Substitutional vanadium on the titanium site in Ga4MnTi [P4/mmm] (on 1 of 4 sublattice sites) was studied in vdW-DF-C09, where its DOS spin polarization near EF equals 2.61 %, its total magnetization of the cell equals 0.153 μB and its highest spin magnetic moment among all atomic sites equals 0.323 μB.
Substitutional calcium on the magnesium site in Ce2MgSi2 [P4/mbm] (on 1 of 6 sublattice sites) was studied in DFT (PBEsol) (remark: doubtful: the average over energy may be far from the value at the Fermi level itself, and can even change the other way), where its DOS spin polarization near EF equals 44.89 %.
Within DFT (r2SCAN), substitutional cadmium on the zinc site in ZnCo2Y2 [P4/mbm] (on 1 of 6 sublattice sites) is found to have a DOS spin polarization near EF of -34.45 %.
Within DFT (r2SCAN), substitutional iron on the tantalum site in ordered BaTa0.5Nb0.5O3 [Fm-3m] (on 1 of 4 sublattice sites) is found to have a DOS spin polarization near EF of -32.18 % and a highest spin magnetic moment among all atomic sites of 3.638 μB.
Within r²SCAN+rVV10, neutral antisite iridium on the titanium sublattice in IrCrTi2 [P4/mmm] (simulation box of 32 atoms) is found to have a DOS spin polarization near EF of -49.50 % and a highest spin magnetic moment among all atomic sites of 1.631 μB.
Within DFT (PBEsol), neutral antisite silicon on the aluminum sublattice in Al2Fe5Si [Fmmm] (simulation box of 32 atoms) is found to have a DOS spin polarization near EF of 2.05 %, a total magnetization of the cell of 0.331 μB and a highest spin magnetic moment among all atomic sites of 2.216 μB.
Within N12, CuIrBa2O6 [I4/m] is found to have a DOS spin polarization near EF of 35.08 %.
FeCo2Ga4 [I4/mmm] was studied in DFT (r2SCAN) (remark: doubtful), where its DOS spin polarization near EF equals -39.49 % and its highest spin magnetic moment among all atomic sites equals 1.934 μB.
Sc4TiIn5 [P4/mmm] was studied in DFT (r2SCAN) (remark: doubtful), where its DOS spin polarization near EF equals 27.19 %.
The neutral chromium vacancy in Ag3CrS4 [I-42m] (simulation box of 32 atoms) was studied in hybrid DFT (HSE06) (remark: doubtful: the cells may be in different spin or electronic states, so their differences needn't come from the stated change), where its DOS spin polarization near EF equals -54.58 % and its total magnetization of the cell equals 1.992 μB.
The (101) surface of BiPr2O2 [I4/mmm] (7.6 Å slab) was studied in DFT (PBEsol) (remark: doubtful), where its DOS spin polarization near EF equals 86.82 %.
Substitutional manganese on the scandium site in Al2ScSi2 [P-3m1] (7.14% Mn doping) was studied in DFT (r2SCAN), where its DOS spin polarization near EF equals -3.74 %, its total magnetization of the cell equals 4.257 μB and its highest spin magnetic moment among all atomic sites equals 4.045 μB.
Within DFT (r2SCAN), substitutional manganese on the silicon site in 1T-silicon ditelluride [P-3m1] (on 1 of 9 sublattice sites) is found to have a DOS spin polarization near EF of 1.61 % and a highest spin magnetic moment among all atomic sites of 3.402 μB.
Substitutional molybdenum on the tungsten site in IrWO6 [Fm-3m] (on 1 of 4 sublattice sites) was studied in hybrid DFT (HSE06) (remark: doubtful), where its DOS spin polarization near EF equals 37.32 %, its total magnetization of the cell equals 5.292 μB and its highest spin magnetic moment among all atomic sites equals 0.597 μB.
The (110) surface of CoIrGe2 [Fm-3m] (8.5 Å slab) was studied in hybrid DFT (HSE06) (remark: doubtful), where its DOS spin polarization near EF equals 8.92 %.
Within rev-vdW-DF2, TiMg7H16 [Fm-3m] (remark: doubtful) is found to have a DOS spin polarization near EF of 31.87 %.